According to r²SCAN, CuGa3As2Se2 (P-4m2) has a ΔE_f of -0.51 eV/atom.